Relaxed structures from a DFT study of interstitial H near the interface of Al2O3 on cation-terminated In0.5Ga0.5As(001)

They can include metastable forms and reference structures, such as a clean host or a free molecule. Learned potentials proposed many of the starting structures, and made any amorphous part.

A periodic cell (Al58As48Ga28H3In28O98, net moment 1 μB), relaxed in r2SCAN:
263
Lattice="11.849 0 0 0 11.7451 0 0.4268 0.5867 31.418" pbc="T T T"
In 6.542 5.633 0.02
In 0.48 0.116 0.063
Ga 9.11 3.137 0.101
O 7.894 10.599 0.134
Ga 2.679 3.312 0.243
In 11.446 6.607 0.275
In 6.148 0.065 0.458
Ga 2.927 9.172 0.861
Ga 8.991 9.278 0.853
As 4.402 4.742 1.514
As 7.667 1.813 1.659
As 10.275 4.712 1.663
As 7.553 7.469 1.748
As 1.7 1.669 1.828
As 1.566 7.468 1.829
As 10.568 10.78 1.886
As 4.442 10.631 2.01
In 0.068 3.219 3.124
In 5.943 3.27 3.078
Ga 9.04 0.366 3.224
Ga 3.125 6.082 3.187
Ga 8.903 6.075 3.245
In 6.019 8.962 3.287
In 0.102 9.115 3.318
Ga 3.025 0.349 3.397
As 1.712 4.635 4.633
As 7.658 10.54 4.624
As 4.483 1.799 4.719
As 10.329 1.838 4.714
As 7.542 4.628 4.693
As 4.355 7.587 4.73
As 10.318 7.571 4.676
As 1.705 10.547 4.794
In 6.057 0.242 6.132
In 0.117 6.124 6.118
Ga 8.978 9.073 6.131
In 11.906 0.308 6.165
Ga 3.06 3.217 6.158
Ga 8.941 3.224 6.183
In 5.996 6.132 6.171
Ga 3.048 9.077 6.224
As 7.612 1.723 7.644
As 1.69 1.754 7.625
As 4.407 4.667 7.646
As 10.344 4.681 7.613
As 1.673 7.598 7.643
As 7.601 7.627 7.612
As 10.324 10.542 7.615
As 4.44 10.55 7.633
Ga 3.054 0.272 9.075
Ga 8.976 0.253 9.101
In 6.008 3.193 9.11
In 11.928 3.206 9.101
Ga 3.048 6.136 9.091
Ga 8.983 6.156 9.06
In 6.01 9.075 9.114
In 11.907 9.071 9.093
As 7.625 4.697 10.54
As 1.662 10.559 10.534
As 4.409 1.718 10.567
As 10.346 1.716 10.573
As 1.669 4.703 10.554
As 4.421 7.574 10.57
As 10.332 7.582 10.57
As 7.612 10.533 10.579
In 6.044 0.286 12.047
Ga 3.036 3.225 11.974
Ga 8.989 3.23 12
Ga 3.001 9.047 11.953
Ga 8.959 9.036 12.026
In 11.936 0.252 12.071
In 6.049 6.138 12.067
In 11.941 6.145 12.072
As 4.375 10.491 13.385
As 1.654 1.835 13.467
As 7.628 1.816 13.485
As 4.417 4.641 13.468
As 10.376 4.631 13.533
As 1.663 7.656 13.532
As 10.309 10.48 13.49
As 7.662 7.564 13.586
Ga 3.07 0.306 14.736
Ga 8.991 0.294 14.876
Ga 3.023 6.094 14.887
In 6.01 9.135 14.908
In 5.974 3.2 15.01
In 11.925 3.202 15.111
Ga 9.052 6.054 15.053
In 11.814 9.003 15.06
As 1.569 10.77 16.184
As 4.498 1.484 16.335
As 7.461 10.787 16.315
As 10.371 1.559 16.498
As 7.708 4.502 16.507
As 1.748 4.717 16.481
As 4.395 7.428 16.532
As 10.384 7.459 16.678
Ga 2.874 9.169 17.387
Ga 8.785 9.16 17.507
Ga 3.081 2.938 17.626
H 3.695 6.685 17.706
In 6.566 6.432 17.795
In 0.436 0.515 18.041
Ga 8.908 2.809 17.996
O 1.539 8.046 18.148
In 6.095 0.421 18.288
In 0.486 6.231 18.299
O 7.428 8.194 18.408
O 1.64 2.152 18.592
O 7.866 1.508 18.932
O 4.36 3.362 18.936
H 9.675 3.692 19.017
O 2.79 10.098 19.096
O 8.767 10.215 19.13
O 3.396 6.033 19.527
O 4.357 0.734 19.603
Al 1.366 9.02 19.59
O 5.738 10.273 19.67
O 0.756 4.661 19.761
Al 4.627 4.862 19.786
O 6.112 5.858 19.793
Al 7.243 9.335 19.767
O 11.512 9.365 19.831
O 11.693 11.79 19.973
Al 1.181 2.992 20.071
Al 10.217 10.68 20.135
Al 4.053 10.821 20.145
O 11.823 6.995 20.474
Al 4.406 2.277 20.577
Al 8.046 1.501 20.751
O 11.501 2.534 20.822
O 6.309 2.231 20.902
O 2.305 8.352 20.94
Al 3.131 6.842 21.007
O 9.611 0.526 21.123
O 2.633 2.961 21.086
Al 0.492 5.545 21.248
O 7.228 8.245 21.202
Al 11.034 8.373 21.337
O 4.791 4.052 21.374
Al 6.24 6.742 21.363
O 9.62 9.58 21.422
O 8.601 3.126 21.503
Al 11.461 0.879 21.644
O 3.232 10.644 21.806
Al 10.33 3.313 21.944
Al 6.75 3.716 21.913
O 7.378 11.946 21.918
O 2.158 5.688 21.995
O 4.59 6.951 21.986
O 4.338 1.23 22.174
O 10.994 4.937 22.233
O 1.289 0.949 22.391
Al 3.105 4.103 22.435
O 6.965 5.466 22.364
O 9.93 7.421 22.47
Al 8.528 8.583 22.501
O 0.375 9.08 22.516
Al 2.194 9.273 22.469
Al 6.02 1.113 22.608
Al 9.015 11.513 22.808
Al 2.912 12.131 22.821
O 10.899 11.467 23.039
O 11.048 2.337 23.247
O 6.555 2.72 23.363
Al 10.311 6.056 23.491
O 1.643 3.767 23.607
O 2.916 8.116 23.631
O 4.197 4.766 23.699
O 8.583 9.989 23.678
Al 1.082 2.08 23.797
Al 3.845 6.576 23.809
O 7.643 7.71 23.835
Al 11.841 10.244 23.819
O 8.867 1.189 23.95
Al 7.298 6.013 24.054
O 1.826 10.348 24.072
O 8.983 5.198 24.243
O 6.2 0.478 24.375
O 2.834 1.302 24.363
O 11.789 6.38 24.438
Al 7.361 1.795 24.606
Al 1.218 5.126 24.729
O 5.327 6.828 24.728
Al 10.348 1.688 24.896
Al 2.435 8.993 25.097
Al 8.209 8.956 25.101
O 12.127 1.463 25.235
Al 5.076 4.645 25.241
O 11.054 9.566 25.236
O 6.833 4.796 25.251
O 2.667 5.959 25.252
O 6.387 9.557 25.394
O 9.507 7.577 25.558
Al 8.571 4.153 25.709
Al 11.436 7.782 25.708
O 10.271 3.367 25.78
Al 3.727 1.465 25.888
Al 5.431 8.172 25.895
Al 6.108 11.238 25.85
O 4.665 3.025 25.966
O 7.861 2.533 26.074
O 1.278 8.324 26.215
O 3.761 8.764 26.216
O 9.78 0.506 26.27
O 1.07 4.314 26.308
O 4.602 11.804 26.542
O 8.622 9.71 26.7
Al 10.316 10.514 26.7
Al 0.772 1.055 26.843
O 4.568 5.362 26.9
Al 2.655 5.113 27.021
O 2.427 1.495 27.127
Al 11.452 3.672 27.088
O 11.173 6.571 27.052
Al 9.409 6.656 27.057
O 6.603 7.478 27.081
O 12.127 11.18 27.063
O 6.976 12.058 27.204
O 8.757 5.046 27.258
Al 8.49 1.28 27.366
Al 2.631 8.102 27.597
Al 4.892 3.665 27.738
O 11.579 2.075 27.869
O 1.95 6.458 27.984
Al 7.657 8.842 28.036
Al 5.631 6.335 28.125
O 3.139 3.816 28.209
O 10.848 9.454 28.212
O 4.196 7.562 28.405
O 6.08 9.714 28.442
Al 5.444 12.104 28.356
O 4.946 2.093 28.47
O 8.837 2.666 28.541
O 6.301 4.616 28.474
Al 12.14 6.21 28.45
O 8.89 7.467 28.468
Al 0.388 10.419 28.621
Al 8.046 4.22 28.722
O 11.778 4.499 28.687
O 1.986 9.529 28.689
Al 3.112 1.958 28.762
O 9.261 12.048 28.817
O 3.739 11.904 29.15
Al 10.579 1.418 29.226
Al 5.217 8.567 29.433
Al 10.016 8.477 29.462
O 8.46 9.504 29.523
O 6.211 7.116 29.745
O 11.46 7.188 29.68
O 11.771 11.776 29.719
Al 3.048 10.476 29.766
Al 8.1 11.162 29.792
O 6.543 12.029 29.833
O 1.745 2.135 29.917
Al 0.66 3.539 30.022
O 8.348 4.75 30.436
O 10.913 2.68 30.57
O 4.2 9.38 30.588
H 4.144 3.249 30.69
O 1.509 4.655 31.069
O 10.474 8.812 31.184
O 2.154 10.779 31.248

A periodic cell (Al58As48Ga28H3In28O98, net moment 1 μB), relaxed in r2SCAN:
263
Lattice="11.849 0 0 0 11.7451 0 0.4268 0.5867 31.418" pbc="T T T"
In 6.548 5.63 0.026
In 0.475 0.114 0.064
Ga 9.115 3.139 0.105
O 7.904 10.608 0.132
Ga 2.681 3.315 0.244
In 11.449 6.609 0.276
In 6.152 0.067 0.457
Ga 2.926 9.174 0.864
Ga 8.996 9.283 0.854
As 4.402 4.747 1.511
As 7.667 1.819 1.656
As 10.276 4.717 1.662
As 7.553 7.475 1.743
As 1.699 1.671 1.823
As 1.566 7.471 1.83
As 10.569 10.787 1.887
As 4.443 10.635 2.005
In 0.069 3.221 3.121
In 5.941 3.275 3.075
Ga 9.04 0.373 3.223
Ga 3.126 6.086 3.186
Ga 8.902 6.082 3.242
In 6.018 8.967 3.283
In 0.102 9.12 3.316
Ga 3.024 0.353 3.392
As 1.712 4.639 4.625
As 7.657 10.547 4.615
As 4.48 1.804 4.71
As 10.328 1.845 4.711
As 7.539 4.637 4.687
As 4.353 7.595 4.727
As 10.314 7.58 4.667
As 1.705 10.552 4.789
In 6.054 0.25 6.122
In 0.115 6.13 6.1
Ga 8.975 9.082 6.124
In 11.906 0.314 6.161
Ga 3.059 3.221 6.151
Ga 8.939 3.235 6.177
In 5.994 6.14 6.17
Ga 3.043 9.081 6.223
As 7.605 1.735 7.629
As 1.689 1.762 7.617
As 4.4 4.673 7.636
As 10.344 4.697 7.598
As 1.662 7.597 7.632
As 7.6 7.639 7.605
As 4.436 10.562 7.62
As 10.32 10.55 7.605
Ga 3.052 0.28 9.069
Ga 8.97 0.269 9.085
In 6.008 3.207 9.101
In 11.923 3.22 9.085
Ga 3.033 6.132 9.084
Ga 8.985 6.17 9.051
In 5.999 9.083 9.102
In 11.9 9.074 9.082
As 10.334 1.742 10.549
As 7.63 4.71 10.521
As 4.403 7.579 10.543
As 1.659 10.557 10.513
As 4.407 1.734 10.557
As 1.662 4.695 10.56
As 10.329 7.593 10.572
As 7.6 10.553 10.554
Ga 2.992 9.044 11.943
In 6.043 0.308 12.035
In 11.93 0.268 12.019
Ga 3.029 3.211 11.991
Ga 8.988 3.253 11.993
In 6.036 6.148 12.027
Ga 8.937 9.058 12.005
In 11.934 6.142 12.076
As 4.382 10.495 13.345
As 4.428 4.651 13.447
As 10.28 10.541 13.436
As 1.657 1.778 13.468
As 7.626 1.842 13.476
As 10.361 4.644 13.546
As 7.607 7.608 13.539
As 1.66 7.657 13.53
Ga 3.057 11.971 14.765
Ga 8.985 0.327 14.879
Ga 3.068 6.115 14.884
In 5.96 9.146 14.906
In 5.957 3.202 15.004
Ga 8.997 6.118 15.005
In 11.763 9.043 14.97
In 11.938 3.176 15.082
As 1.586 10.636 16.229
As 4.493 1.458 16.327
As 7.403 10.838 16.28
As 1.813 4.668 16.415
As 4.464 7.556 16.388
As 10.399 1.549 16.512
As 7.671 4.55 16.492
As 10.29 7.575 16.582
Ga 2.796 8.96 17.489
Ga 8.703 9.213 17.457
Ga 3.061 2.893 17.591
In 6.466 6.471 17.734
Ga 8.898 2.814 17.982
In 0.485 0.435 18.061
In 11.995 5.934 18.079
In 6.06 0.406 18.288
O 1.639 7.641 18.285
O 7.357 8.21 18.363
O 1.626 2.14 18.596
O 7.853 1.509 18.917
O 4.315 3.373 18.934
H 2.857 6.444 18.88
H 9.65 3.718 19.001
O 2.722 9.926 19.105
O 8.715 10.204 19.137
O 4.293 0.704 19.609
O 3.484 6.139 19.58
Al 1.186 8.6 19.7
Al 7.191 9.331 19.737
O 5.677 10.247 19.657
O 0.876 4.699 19.8
Al 4.69 4.827 19.78
O 6.108 5.879 19.772
O 11.412 9.303 19.784
O 11.682 11.749 19.982
Al 1.199 2.999 20.08
Al 10.186 10.672 20.106
Al 3.965 10.76 20.099
Al 4.388 2.252 20.578
O 12.02 7.152 20.643
Al 8.048 1.5 20.729
O 11.508 2.537 20.808
O 6.303 2.252 20.883
O 2.388 8.362 21.006
O 9.611 0.544 21.11
O 2.644 2.942 21.11
Al 3.199 6.888 21.171
O 7.248 8.251 21.181
Al 0.56 5.592 21.255
O 4.781 4.084 21.373
Al 6.297 6.736 21.357
Al 11.004 8.442 21.406
O 8.612 3.131 21.491
O 9.61 9.661 21.478
Al 11.457 0.87 21.618
O 3.219 10.678 21.808
Al 10.349 3.334 21.925
Al 6.802 3.702 21.912
O 7.375 11.95 21.898
O 2.23 5.678 22.025
O 4.679 6.945 22.035
O 4.351 1.261 22.184
O 11.009 4.979 22.176
O 7.014 5.453 22.347
O 1.277 0.957 22.391
Al 3.134 4.083 22.464
O 9.91 7.45 22.469
Al 8.501 8.615 22.51
O 0.38 9.171 22.514
Al 2.201 9.321 22.492
Al 6.028 1.109 22.608
Al 9.02 11.504 22.79
Al 2.915 12.169 22.804
O 10.894 11.511 23.067
O 11.05 2.388 23.254
O 6.568 2.718 23.357
Al 10.325 6.067 23.463
O 1.644 3.779 23.613
O 2.922 8.115 23.639
O 4.213 4.758 23.732
O 8.556 10.004 23.7
Al 1.066 2.095 23.791
O 7.629 7.711 23.828
Al 11.855 10.3 23.849
O 8.866 1.193 23.933
Al 3.841 6.564 23.892
Al 7.333 6.006 24.043
O 1.839 10.359 24.107
O 9.012 5.198 24.229
O 6.205 0.476 24.37
O 2.835 1.327 24.354
O 11.794 6.389 24.423
Al 7.369 1.791 24.605
Al 1.211 5.127 24.741
O 5.325 6.826 24.777
Al 10.347 1.681 24.879
Al 2.436 8.994 25.112
Al 8.196 8.957 25.113
O 12.125 1.448 25.224
O 6.863 4.796 25.242
O 11.051 9.574 25.236
Al 5.11 4.631 25.261
O 2.658 5.963 25.27
O 6.38 9.553 25.406
O 9.499 7.58 25.558
Al 8.593 4.148 25.705
Al 11.432 7.791 25.708
O 10.279 3.362 25.779
Al 6.107 11.238 25.847
Al 3.728 1.465 25.883
Al 5.429 8.175 25.93
O 4.69 3.013 25.976
O 7.869 2.533 26.07
O 1.274 8.32 26.219
O 3.756 8.765 26.233
O 9.777 0.503 26.259
O 1.071 4.31 26.314
O 4.599 11.801 26.534
O 8.617 9.708 26.709
Al 10.309 10.516 26.705
Al 0.771 1.051 26.837
O 4.574 5.348 26.909
Al 2.658 5.105 27.034
O 11.174 6.571 27.045
O 2.427 1.494 27.121
Al 11.451 3.667 27.093
Al 9.408 6.658 27.059
O 6.613 7.473 27.097
O 12.125 11.179 27.064
O 6.974 12.06 27.199
O 8.767 5.042 27.255
Al 8.493 1.276 27.36
Al 2.627 8.096 27.608
Al 4.897 3.653 27.75
O 11.581 2.069 27.866
O 1.949 6.452 27.99
Al 7.657 8.837 28.046
Al 5.638 6.326 28.135
O 3.141 3.806 28.212
O 10.845 9.452 28.211
Al 12.135 6.207 28.45
O 4.199 7.553 28.405
O 6.075 9.708 28.441
Al 5.444 12.094 28.357
O 4.944 2.082 28.48
O 8.85 2.66 28.538
O 6.31 4.606 28.476
O 8.894 7.463 28.474
Al 12.233 10.419 28.624
Al 8.057 4.215 28.722
O 11.775 4.496 28.688
O 1.98 9.521 28.693
Al 3.11 1.946 28.762
O 9.263 12.041 28.806
O 3.735 11.893 29.142
Al 10.575 1.419 29.223
Al 5.216 8.56 29.437
Al 10.018 8.476 29.467
O 8.458 9.5 29.53
O 11.459 7.187 29.679
O 11.766 11.775 29.719
O 6.211 7.11 29.75
Al 3.044 10.469 29.767
Al 8.105 11.161 29.793
O 6.546 12.022 29.83
O 1.742 2.13 29.913
Al 0.66 3.535 30.024
O 8.355 4.749 30.433
O 10.913 2.679 30.569
O 4.196 9.373 30.588
H 4.143 3.252 30.688
O 1.511 4.655 31.064
O 10.481 8.816 31.184
O 2.152 10.779 31.248

A periodic cell (Al58As48Ga28H3In28O98, charge -1), relaxed in r2SCAN:
263
Lattice="11.849 0 0 0 11.7451 0 0.4268 0.5867 31.418" pbc="T T T"
In 0.477 0.121 0.044
In 6.544 5.627 0.009
Ga 9.113 3.14 0.092
O 7.88 10.594 0.119
Ga 2.672 3.315 0.238
In 11.449 6.606 0.267
In 6.146 0.07 0.447
Ga 2.926 9.18 0.849
Ga 8.985 9.279 0.834
As 4.396 4.75 1.512
As 7.662 1.82 1.653
As 10.27 4.719 1.66
As 7.546 7.473 1.739
As 1.69 1.672 1.823
As 1.563 7.479 1.824
As 10.559 10.786 1.872
As 4.438 10.64 2.004
In 0.062 3.225 3.122
In 5.936 3.277 3.076
Ga 9.034 0.372 3.219
Ga 3.119 6.092 3.186
Ga 8.895 6.084 3.242
In 6.014 8.97 3.28
In 0.092 9.125 3.311
Ga 3.017 0.355 3.394
As 1.702 4.646 4.631
As 7.649 10.55 4.622
As 4.473 1.808 4.716
As 10.319 1.846 4.712
As 7.53 4.641 4.693
As 4.347 7.602 4.729
As 10.309 7.582 4.672
As 1.694 10.556 4.792
In 6.047 0.253 6.135
In 0.104 6.133 6.12
Ga 8.969 9.084 6.133
In 11.896 0.318 6.169
Ga 3.049 3.227 6.16
Ga 8.931 3.236 6.185
In 5.982 6.145 6.177
Ga 3.037 9.088 6.229
As 7.598 1.739 7.645
As 1.677 1.767 7.627
As 4.387 4.682 7.647
As 10.33 4.694 7.616
As 1.658 7.608 7.644
As 7.59 7.642 7.615
As 4.429 10.565 7.636
As 10.312 10.555 7.617
Ga 3.041 0.288 9.086
Ga 8.962 0.27 9.109
In 5.999 3.219 9.114
In 11.912 3.218 9.111
Ga 3.022 6.143 9.106
Ga 8.967 6.17 9.073
In 5.999 9.091 9.126
In 11.897 9.085 9.101
As 1.653 10.569 10.538
As 10.328 1.732 10.58
As 4.391 1.753 10.564
As 1.635 4.718 10.576
As 7.609 4.716 10.552
As 4.409 7.579 10.566
As 10.318 7.601 10.575
As 7.596 10.56 10.585
Ga 3.014 3.241 11.998
Ga 8.973 3.249 12.023
Ga 2.998 9.052 11.961
Ga 8.941 9.053 12.037
In 6.027 0.33 12.05
In 11.923 0.264 12.076
In 11.888 6.148 12.111
In 6.027 6.155 12.091
As 4.38 10.512 13.357
As 1.639 1.832 13.48
As 7.605 1.849 13.502
As 4.404 4.647 13.487
As 1.653 7.654 13.525
As 10.295 10.504 13.492
As 10.304 4.66 13.586
As 7.639 7.601 13.581
Ga 3.055 0.279 14.748
Ga 8.98 0.328 14.889
Ga 3.031 6.12 14.912
In 6.008 9.179 14.904
In 11.803 9.005 15.043
In 5.978 3.243 15.07
In 11.918 3.234 15.112
Ga 8.915 6.049 15.14
As 1.564 10.731 16.203
As 4.504 1.454 16.319
As 4.46 7.604 16.31
As 7.479 10.8 16.316
As 10.313 1.647 16.498
As 1.773 4.712 16.485
As 10.377 7.454 16.64
As 7.465 4.692 16.665
Ga 2.865 9.06 17.36
Ga 8.805 9.152 17.495
Ga 3.063 2.874 17.614
In 0.358 0.511 18.003
Ga 8.787 2.929 17.989
In 6.108 6.638 18.096
O 1.536 7.962 18.126
In 6.088 0.411 18.321
In 0.416 6.192 18.259
O 7.478 8.163 18.34
O 1.591 2.126 18.547
O 7.853 1.535 18.919
O 4.323 3.211 18.951
H 9.654 3.756 18.982
O 2.838 9.975 19.059
O 8.773 10.165 19.134
O 3.534 5.927 19.459
O 4.291 0.661 19.595
Al 1.382 8.941 19.566
O 5.79 10.317 19.647
O 0.749 4.636 19.718
H 5.484 7.7 19.734
Al 7.205 9.237 19.74
Al 4.661 4.68 19.798
O 11.545 9.343 19.82
O 6.266 5.42 19.868
O 11.675 11.772 19.945
Al 1.158 2.963 20.038
Al 10.217 10.645 20.124
Al 4.065 10.741 20.119
O 11.802 6.964 20.441
Al 4.338 2.17 20.598
Al 8.038 1.487 20.743
O 11.483 2.509 20.795
O 6.276 2.177 20.895
Al 3.2 6.762 20.915
O 2.314 8.25 20.907
O 9.607 0.508 21.115
O 2.578 2.893 21.084
Al 0.502 5.521 21.21
Al 6.205 6.743 21.195
O 7.324 8.205 21.21
Al 11.052 8.353 21.326
O 4.723 3.935 21.415
O 9.674 9.57 21.439
O 8.591 3.113 21.471
Al 11.454 0.857 21.622
Al 6.715 3.742 21.846
O 3.225 10.57 21.768
Al 10.319 3.296 21.916
O 2.174 5.637 21.92
O 7.384 11.942 21.932
O 4.585 6.876 21.99
O 4.317 1.139 22.186
O 11.006 4.914 22.206
O 6.925 5.488 22.337
O 1.279 0.898 22.388
Al 3.094 4.062 22.42
Al 2.216 9.195 22.42
O 9.965 7.409 22.48
Al 8.559 8.565 22.503
O 0.406 9.053 22.503
Al 6.014 1.117 22.585
Al 9.016 11.507 22.799
Al 2.885 12.032 22.843
O 10.902 11.459 23.034
O 11.05 2.33 23.226
O 6.558 2.734 23.321
Al 10.331 6.026 23.468
O 1.64 3.75 23.602
O 2.926 8.086 23.621
O 4.177 4.743 23.7
Al 3.877 6.555 23.748
O 8.599 9.986 23.676
Al 1.085 2.059 23.77
Al 11.868 10.238 23.786
O 8.873 1.19 23.943
O 7.667 7.71 23.859
Al 7.289 6.013 24.001
O 1.869 10.35 24.035
O 8.988 5.193 24.217
O 6.199 0.502 24.375
O 2.827 1.279 24.357
O 11.8 6.357 24.43
Al 7.364 1.82 24.569
Al 1.231 5.108 24.724
O 5.326 6.817 24.718
Al 10.353 1.69 24.875
Al 2.457 8.984 25.071
Al 8.222 8.956 25.093
O 12.129 1.469 25.222
Al 5.079 4.657 25.224
O 6.839 4.804 25.232
O 11.087 9.569 25.216
O 2.672 5.944 25.258
O 6.394 9.569 25.392
O 9.537 7.59 25.561
Al 8.568 4.162 25.684
Al 11.451 7.775 25.685
O 10.271 3.369 25.767
Al 6.117 11.253 25.837
Al 3.731 1.47 25.869
Al 5.444 8.169 25.866
O 4.667 3.032 25.962
O 7.862 2.536 26.056
O 1.296 8.324 26.194
O 3.777 8.768 26.201
O 9.792 0.507 26.262
O 1.073 4.307 26.31
O 4.611 11.817 26.542
O 8.636 9.714 26.692
Al 10.334 10.513 26.673
Al 0.778 1.066 26.827
O 4.58 5.368 26.898
Al 2.662 5.119 27.004
O 11.192 6.57 27.043
Al 9.427 6.659 27.046
O 2.433 1.503 27.118
Al 11.448 3.677 27.077
O 6.608 7.489 27.075
O 12.139 11.189 27.05
O 8.768 5.05 27.241
O 6.982 12.062 27.204
Al 8.496 1.283 27.342
Al 2.642 8.106 27.576
Al 4.899 3.674 27.724
O 11.587 2.082 27.863
O 1.963 6.463 27.98
Al 7.67 8.843 28.024
Al 5.638 6.341 28.111
O 3.144 3.825 28.204
O 10.863 9.458 28.199
Al 5.446 12.121 28.342
Al 12.154 6.212 28.441
O 4.203 7.574 28.399
O 4.951 2.107 28.471
O 8.861 2.671 28.525
O 6.314 4.619 28.465
O 8.903 7.465 28.46
O 6.105 9.719 28.458
Al 0.397 10.429 28.606
Al 3.116 1.971 28.748
Al 8.059 4.224 28.702
O 11.775 4.504 28.683
O 1.994 9.536 28.675
O 9.254 12.055 28.811
O 3.743 11.914 29.143
Al 10.567 1.431 29.206
Al 10.029 8.481 29.448
Al 5.226 8.57 29.427
O 8.478 9.505 29.514
O 6.212 7.113 29.741
O 11.474 7.192 29.673
O 11.769 11.785 29.706
Al 3.054 10.482 29.751
Al 8.088 11.16 29.77
O 6.539 12.042 29.826
O 1.752 2.144 29.913
Al 0.66 3.542 30.009
O 8.354 4.749 30.425
O 10.914 2.683 30.565
O 4.204 9.386 30.581
H 4.148 3.259 30.694
O 1.503 4.659 31.065
O 10.477 8.809 31.178
O 2.155 10.786 31.235
